First-principles data

r²SCAN+rVV10 run on Ca2SbN3(0 2 1) slab [C2/m, no. 12] finished: surface energy σ = 1.2 J/m²
r2SCAN run on HfCuCsTe3(0 1 0) slab [Cmcm, no. 63] finished: surface energy σ = 0.2 J/m²
r2SCAN run on Sn2RhMg(1 0 1) slab [Pnma, no. 62] finished: surface energy σ = 0.6 J/m²
r²SCAN+rVV10 run on BeMgSe2(1 1 0) slab [Pna21, no. 33] finished: surface energy σ = 0.6 J/m²
r2SCAN run on sodium calcium pyrophosphate (Na2CaP2O7) [P-1, no. 2], (0 0 1) surface plane finished: surface energy σ = 0.5 J/m²
r²SCAN+rVV10 run on Y2BaTe4(0 0 1) slab [I-42d, no. 122] finished: surface energy σ = 0.6 J/m²
r2SCAN run on SnLa3N(2 1 0) slab [Pm-3m, no. 221] finished: surface energy σ = 1.0 J/m²
r²SCAN+rVV10 run on AlBeCdAgS4(2 3 0) slab [Pc, no. 7] (remark: perhaps lowered by a distortion) finished: surface energy σ = 0.6 J/m²
r2SCAN run on TbIrSi [Pnma], (201) surface finished: surface energy σ = 1.5 J/m²
r²SCAN+rVV10 run on HgPd8K3(10-11) slab [R3m, no. 160] finished: surface energy σ = 1.0 J/m²
r2SCAN run on PtScAs(1 1 1) slab [F-43m, no. 216] finished: surface energy σ = 1.6 J/m²
r²SCAN+rVV10 run on Rh2Si3Te3(0 1 1) slab [Pc, no. 7] (remark: may be polar) finished: surface energy σ = 0.9 J/m²
r²SCAN+rVV10 run on In4Mg3(1 5 0) slab [Cmmm, no. 65] finished: surface energy σ = 0.7 J/m²
r2SCAN run on TlTe2(1 1 0) slab [I4/mcm, no. 140] finished: surface energy σ = 0.1 J/m²
r2SCAN run on Ru4Ag4O13(1 1 0) slab [P2/c, no. 13] finished: surface energy σ = 0.8 J/m²
r2SCAN run on Ni6Ge2B(21-31) slab [P-62m, no. 189], NSP calculation finished: surface energy σ = 1.9 J/m²
r2SCAN run on LiLu2BiO6 [P21/c], (10-1) surface finished: surface energy σ = 1.1 J/m²
r2SCAN run on Cs5Ge3(1 0 2) slab [C2, no. 5] finished: surface energy σ = 0.1 J/m²
r2SCAN run on Ir2Ru2V(5 1 -2) slab [C2/c, no. 15] finished: surface energy σ = 2.9 J/m²
r2SCAN run on RuTcV6(3 1 4) slab [I4/mmm, no. 139] finished: surface energy σ = 3.3 J/m²
PBEsol run on Sc2B3C(11-21) slab [P6/mmm, no. 191] finished: surface energy σ = 2.8 J/m²
r2SCAN run on Zn4Ti3Ge3O16 [P1], (010) surface finished: surface energy σ = 1.1 J/m²
r2SCAN run on Li2As7Te12(0 0 1) slab [Cm, no. 8] finished: surface energy σ = 0.1 J/m²
r2SCAN run on In7HgCu7BaO16(1 2 0) slab [C2/m, no. 12] finished: surface energy σ = 0.7 J/m²
r2SCAN run on AlPd7Ca2(1 1 2) slab [P4/mmm, no. 123] finished: surface energy σ = 1.4 J/m²
r2SCAN run on Nb6HfMgO11(1 0 0) slab [P21/m, no. 11] finished: surface energy σ = 1.3 J/m²
r²SCAN+rVV10 run on CdAg2SiO4(0 1 0) slab [Pc, no. 7] finished: surface energy σ = 0.8 J/m²
r2SCAN run on TaSnN2(0001) slab [P63/mmc, no. 194] finished: surface energy σ = 0.4 J/m²
r2SCAN run on Al7In5S18(0 0 1) slab [P1, no. 1] (remark: may be polar) finished: surface energy σ = 0.6 J/m²
PBEsol run on WTa35N18(1 1 2) slab [Cm, no. 8] finished: surface energy σ = 3.2 J/m²
r2SCAN run on calcium ferrite-type CaAl2O4(1 0 1) slab [Pnma, no. 62] finished: surface energy σ = 1.7 J/m²
r2SCAN run on half-Heusler RhHfAs(3 3 1) slab (remark: may be polar) finished: surface energy σ = 2.0 J/m²